Computed values

[DFT (LDA)] Co (Fm-3m), (110) surface, 8.6 Å film: density of states within about 0.2 eV of the Fermi level = 1.158 states/eV per atom, spin polarisation near the Fermi level = -68.34 %, largest spin moment on one atom = 1.791 μB
[WC] white tin (elemental tin), (1 1 0) slab, 8.4 Å thick layer (remark: doubtful): density of states within about 0.2 eV of the Fermi level = 0.658 states/eV per atom
[PBE+D3(BJ)] As4P3I3 (Cm, #8): density of states within about 0.2 eV of the Fermi level = 0.341 states/eV per atom
[DFT (r2SCAN)] RuPtAuCu (Pmm2, #25): density of states within about 0.2 eV of the Fermi level = 0.831 states/eV per atom, mean Fermi velocity = 3.436 10⁵ m/s, spin polarisation near the Fermi level = 3.81 %, largest spin moment on one atom = 1.183 μB
[RPBE] CdI2-type iron dibromide: density of states within about 0.2 eV of the Fermi level = 0.858 states/eV per atom, mean Fermi velocity = 1.447 10⁵ m/s, spin polarisation near the Fermi level = -100 %, largest spin moment on one atom = 3.401 μB [observed: ordered moment 4.2 μB (for Fe, 4.2 K)]
[DFT (r2SCAN)] TiCo2Be (Fm-3m), (110) surface, 7.9 Å film: density of states within about 0.2 eV of the Fermi level = 0.631 states/eV per atom
[DFT (PBE)] Fe2Co5, (100) film, about 8 Å thick ({310} on the underlying cubic axes), with Ru for the outermost Fe: density of states within about 0.2 eV of the Fermi level = 1.306 states/eV per atom, spin polarisation near the Fermi level = -48.60 %, largest spin moment on one atom = 2.644 μB
[DFT (PBEsol)] RuCoSi2, (001)-cut slab, thickness ~9 Å, Ni replacing the outermost Ru atoms: density of states within about 0.2 eV of the Fermi level = 0.689 states/eV per atom
[DFT (PBE)] Ta, (110) film, about 14 Å thick, with W for the outermost Ta: density of states within about 0.2 eV of the Fermi level = 1.144 states/eV per atom
[WC] (1 0 1) CuAu-type NaBi surface, 16.9 Å thick layer (remark: doubtful): density of states within about 0.2 eV of the Fermi level = 0.380 states/eV per atom
[PBE+D3(BJ)] niobium(IV) selenide (NbSe2) (P63/mmc, #194), 2D slab, N = 5 layers: density of states within about 0.2 eV of the Fermi level = 0.871 states/eV per atom
[vdW-DF-C09] CoNiSi4 (R-3m, #166): density of states within about 0.2 eV of the Fermi level = 0.181 states/eV per atom